Calculations on the reaction MoF6 → MoF5* + F* on amorphous WO$_{3}$ with 4.1 × 10¹⁴ OH/cm² (model of W native oxide) (1.46 nm² supercell) with HSE06-D3(BJ)//r²SCAN+rVV10 (remark: r2SCAN+rVV10 missed its lab check on barriers; from a constrained structure, not a true saddle; one patch of a glass that a learned potential made) yield a TS energy relative to separated reactants of -0.61 eV.
Calculations on a Zn atom (bonded to 4 O; 2.80 Å from the defect) at an O vacancy holding two H (charge +2; as one H on metal and a hydroxyl; the missing O was bonded to 2 Ga and 1 Zn; nearest metals Ga at 1.4 Å, Zn at 1.9 Å, Ga at 2.3 Å, Zn at 3.6 Å and Zn at 3.6 Å) in amorphous Ga-Zn oxide (Ga:Zn = 1:5) with r2SCAN (remark: not checked against measurements; a learned potential made the glass; includes a lasting rearrangement of the glass; without the cell's charged background, about 0.2 eV higher per unit of positive charge; with the core hole its sign may differ) yield an initial-state ΔBE(Zn 1s) vs. the Zn mean in the defect-free film of -0.33 eV and an initial-state Zn 1s core-level shift (CLS) from the same atom's binding energy in the pristine structure of -0.36 eV.
Calculations on Pt substituting for S in free-standing monolayer 1T-PtS$_{2}$ with HSE06 (remark: such sites, shapes and spins missed their lab check) yield a total spin moment, charge state +1 of 1 Bohr magnetons, a total spin moment, charge state 0 of 0.0 Bohr magnetons and a total spin moment, charge state -1 of 1 Bohr magnetons.
With harmonic transition-state theory on rev-vdW-DF2, we obtain for the reaction cyclo[CH2CH2CH2CHCH]* → cyclo[CH2CH2CHCHCH]* + H* on Mo/Si-terminated tetragonal MoSi2(110) (remark: this method missed its lab check on barriers) a decadic logarithm of the forward rate coefficient in s⁻¹ at 200 °C of 8.0, a decadic logarithm of the forward rate coefficient in s⁻¹ at 300 °C of 8.9, a decadic logarithm of the forward rate coefficient in s⁻¹ at 400 °C of 9.5, a log10 k$_{b}$ (s⁻¹ per site, unit coverages) at 300 °C of 8.5 and a log10 of the reaction probability per gas-surface collision at 300 °C of -0.1.
With r2SCAN, we obtain for La substituting for Al in a stack of amorphous Al$_{2}$O$_{3}$ sandwiched between TiN(001) electrodes (distance 3.0 Å to the electrode's outermost atomic plane, interface 1, bonds to 4 O, 8.6×10¹³ cm⁻²) (remark: one site in one model; includes a wider rearrangement of the stack; not checked against measurements) a formation energy at the electrode's Fermi level (against double hcp La and fcc Al) of -0.60 eV.
Calculations on a single gas-phase pair of neutral Cl and Zn atoms (lowest electronic state found, unrestricted calculation) with scalar-relativistic r²SCAN yield a spin-squared expectation value ⟨S²⟩ at 1.8 Å of 0.75 and a spin-squared expectation value ⟨S²⟩ at 2 Å of 0.75.
With r²SCAN+rVV10//rev-vdW-DF2, we obtain for atomic Mo bound to the fluorine-modified Mo(321) surface (5.4 F adatoms per nm²) (surface cell area 1.11 nm²) (remark: the same calculation in rev-vdW-DF2 missed its lab check on clean surfaces) a formation energy against Mo(s) of 1.20 eV and a change in adsorbate binding energy from the clean surface (positive = weakened, negative = strengthened) of 0.62 eV.
Calculations on one Zn atom on free-standing monolayer 1H-WS2 with O in place of one S of the upper face with r²SCAN+rVV10 (remark: this method missed its lab check) yield a maximum binding energy over all sites, relative to the free atom (positive = bound) of 0.31 eV, a saddle-point energy for passing through, measured from the free-atom limit of 5.87 eV, an energy at the most stable site relative to bulk Zn of 1.37 eV, a formation energy of the pass-through transition state, referenced to bulk Zn of 7.55 eV, a most favourable site energy, adatom on the perfect sheet taken as zero of -0.15 eV and a ΔE$_{TS}$ for passing through the sheet (ref. adatom on pristine sheet) of 6.04 eV.
Calculations on the gas-phase dissociative electron attachment e⁻ + Fe(acac)2 → Fe(acac) + acac⁻ (acac: acetylacetonato) with B2GP-PLYP-D3(BJ)//ωB97X-D3(BJ) (remark: not checked against measurements; a ground state's spin is unsure) yield a thermochemical reaction threshold ΔE(0 K) of 2.14 eV.
With rev-vdW-DF2, we obtain for the TiI$_{2}$* + H* -> TiI* + HI* step on the Al-terminated Al$_{3}$Ti(110) slab (remark: this method puts whole depositions too far uphill) a reaction energy for separately adsorbed reactants and products of 2.00 eV.
Calculations on breakdown of CCHO already adsorbed on ruthenium (0001) into HCO* and adsorbed C with optB88-vdW//rev-vdW-DF2 (remark: not checked against measurements) yield a reaction energy for separately adsorbed reactants and products of -0.03 eV.
Calculations on SiC(CH$_{3}$)(NCH$_{3}$)$_{2}$ on Co(0001) with optB88-vdW//rev-vdW-DF2 (remark: the same calculation in rev-vdW-DF2 missed its lab check; some starts fell apart, so it may be short-lived) yield an E$_{f}$ (vs. CH$_{4}$(g), NH$_{3}$(g), SiH$_{4}$(g), H$_{2}$(g)) of 3.53 eV.
Calculations on an O atom (bonded to 3 Ga; 3.74 Å from the defect) at interstitial H (charge +1; as a hydroxyl; nearest metals Ga at 2.4 Å, In at 2.5 Å, Ga at 2.5 Å, Zn at 2.6 Å and Ga at 2.9 Å) in amorphous In-Ga-Zn-O (In:Ga:Zn = 2:2:1) with r2SCAN (remark: such values missed their lab check; a learned potential made the glass) yield an electric quadrupole coupling constant C_Q of the O-17 nucleus of 4.09 MHz and a quadrupolar asymmetry of 0.12.
Calculations on a freestanding 0.63 nm thick membrane with (001) surface orientation, made of IrSi (Pnma) (8 atomic layers thick, terminated on each side by Si 0.89 Å above the next Ir plane before relaxation, current in the [100] direction at 300 K) with PBEsol + non-self-consistent spin-orbit coupling on rescaled r²SCAN geometries (remark: not checked against measurements; very sensitive to the Fermi level) yield a width-normalised Sharvin conductance G$_{Sh}$/W of 1.71 G₀/nm, a Sharvin conductance per unit cross section G$_{Sh}$/A of 0.211 ×10¹⁵ S/m², a ballistic conductance per area normalized to the bulk value of 1.10 and a σ/σ$_{bulk}$ (same constant τ) of 1.20.
Calculations on an added Cu atom in a-Ge$_{2}$As$_{3}$Se$_{5}$ (charge q = +1, E$_{F}$ − E$_{VBM}$ = E$_{g}$/2, mean of the per-cell minimum-energy sites) with HSE06 on r²SCAN geometries (remark: not checked against measurements; a learned potential made the glass; the guest binds to a flaw of the glass in some cells) yield a dissolution energy with respect to a free Cu atom of -3.09 eV.
Calculations on the band of the symmetric Si-Cl stretch of Cl bonded to Si (mixed with the Si-Si stretch of SiH bonded to two Cl and Si; one mode per cell) at the reacting site after the step SiH2Cl2(g) → SiHCl2* + H* (at the two atoms of one dimer (bare Si and bare Si)) on clean Si0.25Ge0.75(001)-2×1 (cell area 2.5 nm²) with PBEsol (remark: not checked against measurements; the product may have lower forms) yield an IR band intensity per simulation cell (electric field along the surface normal) of 23 km/mol.
With transition-state theory on HSE06-D3(BJ)//r²SCAN+rVV10, we obtain for the reaction O-AlCl2* + H2O → O-AlCl(OH)* + HCl (co-reactant's ligand exchange; following O-H* + AlCl3 → O-AlCl2* + HCl; the grafted Al is bonded to one O and one OH of the surface) on alpha-cristobalite SiO$_{2}$ (101) surface, single silanol coverage 4.9 /nm² (1.63 nm² surface cell) (remark: r2SCAN+rVV10 missed its lab check on barriers; a higher saddle may lie on the way; the products lie above the transition state) a log10(k/s⁻¹) from the adsorbed state at 400 °C of 3.8.
With r2SCAN, we obtain for an O atom (bonded to 1 In, 1 Ga and 1 Zn; to 1 In, 1 Ga and 2 Zn without the defect; 2.22 Å from the defect) at an O vacancy holding one H (charge +1; as H on metal; the missing O was bonded to 2 In and 1 Ga; nearest metals In at 2.0 Å, Ga at 2.0 Å, In at 2.1 Å, Ga at 3.0 Å and In at 3.5 Å) in InGaZnO$_{4}$ in a low-density amorphous state at 5.24 g/cm³ (remark: such values missed their lab check; a learned potential made the glass; the sign means little, as η is near 1) an electric quadrupole coupling constant C_Q of the O-17 nucleus of -3.28 MHz and a quadrupolar asymmetry of 1.
With HSE06, we obtain for Ge on In's site in free-standing monolayer InSe (remark: a lower bound, as the guest's own compounds aren't counted; not checked against measurements) a formation energy at q = 0 under indium-rich conditions with diamond-cubic germanium as the Ge source of 1.79 eV and a formation energy at q = 0 under selenium-rich conditions with diamond-cubic germanium as the Ge source of 0.50 eV.
Calculations on a surface Ga atom (bonded to 3 N, and to Cl of the adsorbate; 0.1 Å below the adsorbate-free surface's top heavy atom) beside reacted SiH2Cl2 (split into ClH2Si (on Ga and N) and Cl (on Ga)) on bare, unpassivated (10$\bar{1}$0) GaN (θ = 1.01 nm⁻²) with HSE06 ΔSCF on r²SCAN+rVV10 geometries (remark: its lab check passed, but had no case like this; its calibration, in a metal, may not carry over; other products may be lower) yield a binding energy E$_{b}$ of the gallium 2p3/2 level with respect to the vacuum level of the surface without adsorbates (calibrated to one measured line) of 1121.99 eV.
Calculations on the Cl⁻ + GeClI$_{2}$⁺ ion-pair channel of gas-phase GeCl$_{2}$I$_{2}$ under electron impact with PBE0-D3(BJ)//ωB97X-D3(BJ) (remark: not checked against measurements) yield a thermochemical reaction threshold ΔE(0 K) of 7.87 eV.
Calculations on gas-phase negative ion formation via e⁻ + SOF$_{4}$ → SOF$_{3}$⁻ + F with CCSD(T)//ωB97X-D3(BJ) (remark: not checked against measurements) yield a thermochemical reaction threshold ΔE(0 K) of -0.56 eV.
With r²SCAN+rVV10//rev-vdW-DF2, we obtain for the CH$_{3}$O adsorbate on the N/Ti-terminated TiN(100) facet (remark: the same calculation in rev-vdW-DF2 missed its lab check) an energy of formation from CH$_{4}$(g), H$_{2}$O(g) and H$_{2}$(g) of -0.11 eV.
Calculations on the aqueous equilibrium [SnF5(OH)]²⁻ + HF ⇌ [SnF6]²⁻ + H2O with ωB97M-V/SMD//B3LYP-D4 with 12 explicit outer waters plus a DLPNO-CCSD(T) correction found without them (remark: not checked against measurements, and ωB97M-V/SMD's mean absolute error on binding constants is 1.8 log units) yield a decimal logarithm of the equilibrium constant K at 25 °C of 2.8.